DFT results

crystal; symmetry; functional; remark; formation enthalpy [eV per atom]
RePd₅Pb; #123; vdW-DF-C09; doubtful: it includes the strain energy of another functional's geometry; 0.10
Co₂Cu₃In₅; #156; DFT-PBEsol; -; 0.26
SrAuS₂; #166; MACE-MPA-0 (machine-learned potential); doubtful: the cell's symmetry or starting geometry may have kept it from a lower structure; -0.88
LiTePSe; R3m; PET-MAD-S 1.6 (machine-learned potential); -; -0.25
Np₂Se₅; #137; DFT-PBEsol; -; -0.89
Cs₂LiFeCl₆; #225; DFT (LDA); "not the ground state; doubtful: it includes the strain energy of another functional's geometry"; -1.67
PtTe₅; #65; vdW-DF3-opt2; -; -0.12
PbGe₃; #156; DFT (LDA); doubtful: it includes the strain energy of another functional's geometry; 0.17
Ti₆ZnBi₂; #189; DFT (r2SCAN); -; -0.20
LiRuC₂O₆; #148; DFT-PBEsol; -; -1.40
Ti₂Co₄AgIr; #123; r2SCAN+rVV10; doubtful: it includes the strain energy of another functional's geometry; -0.11
NaAuSe; #63; BEEF-vdW; -; -0.65